crystal & space group & case & theory & remark & result \\
\hline
Ge2 Ru2 Sc1 Sr1 & P4mm, #99 & - & HSE06 & doubtful: it includes the strain energy of another functional's geometry & formation energy -0.7 eV per atom \\
Na2 Rb2 S1 Se1 & P4mm, #99 & - & r2SCAN & - & volume per atom 33 Å^3/atom \\
Mo4 Ta1 V3 & Pmmm, #47 & - & MS0 & - & D(E) averaged from about 0.2 eV below to about 0.2 eV above EF 0.677 states/eV per atom \\
ordered W0.5Mo0.5 & Cmmm, #65 & - & PBEsol+DMFT & - & maximum PM-phase persistent d-shell moment 0.028 Bohr magnetons; largest unscreened (instantaneous) d-shell local moment 1.730 Bohr magnetons; mass enhancement m*/m 1.052 \\
Ga1 Ti1 Zn1 & P-6m2, #187 & - & PBEsol & - & D(E) averaged from about 0.2 eV below to about 0.2 eV above EF 0.427 states/eV per atom; mean Fermi velocity ⟨vF⟩ 3.528 10⁵ m/s; G_Hill 86.56 GPa; Hill-averaged Young's modulus 210.9 GPa; elastic stiffness c11 246.0 GPa; elastic stiffness c12 82.97 GPa \\
La1 O2 Rb1 & P6_3/mmc, #194 & - & r2SCAN & - & frequency of the lowest Γ-point optical mode (negative values denote imaginary frequencies) 37.32 cm-1; ε∞ (isotropic average) 3.549; zero-frequency electronic refractive index (directional average) 1.884; birefringence (ne − no) -0.146 \\
Cd2HgZnTe4 & P-4m2 & - & PET-OMAD-S (machine-learned potential) & - & volume per atom 33 Å^3/atom \\
Bi1 Hf1 Ni1 & F-43m, #216 & +3% biaxial strain parallel to (110), zero out-of-plane strain & r2SCAN & - & ⟨dNN⟩ 2.722 angstrom; min. Ni–1NN distance 2.722 angstrom; largest Ni–ligand distance in the first coordination shell 2.768 angstrom \\